Compound, Space group, Case, Theory, Remark, Result
Cu2O, Pn-3m, "Na on Cu's site next to interstitial H, charge +1, C1 symmetry, local vibrational mode: the 2nd highest of 6, a bend or wag of H across its bond to O", DFT-r2SCAN, the structure may be metastable in r2SCAN, mode kinetic energy fraction on the defect H 0.97; angular deviation from ⟨111⟩ of the motion of the hydrogen atom in the defect 22 deg
C, #227, "Sn–O defect pair (SnC–OC), charge -2, C1 but nearly Cs symmetry, local vibrational mode: the only one found about its light atoms, mainly a stretch of C-O", DFT-r2SCAN, -, mode kinetic energy fraction on the defect O 0.49; fractional contribution to the mode kinetic energy from a C neighbour 1.26 Å away from the O of the defect 0.47; angular deviation from ⟨111⟩ of the motion of the oxygen atom in the defect 3 deg
alpha-quartz GeO2, P3121, "Al on Ge's site next to N on O's site, charge +1, C1 symmetry, local vibrational mode: the highest of 5 found about its light atoms, mainly a stretch of O-N", DFT-r2SCAN, -, mode kinetic energy fraction on the defect N 0.57; fraction of the mode's kinetic energy on one O atom 1.34 Å from the defect N atom 0.41; tilt of the defect N atom's oscillation direction away from the c-axis 39 deg
monoclinic HfO2, -, "S–Ba defect pair (SO–BaHf), charge +4, at a 3-fold site of O, C1 symmetry, local vibrational mode: the 2nd highest of 3, mainly a stretch of O-S", DFT-r2SCAN, -, fraction of the mode's kinetic energy on one O atom 1.54 Å from the defect S atom 0.59; mode kinetic energy fraction on the defect S 0.35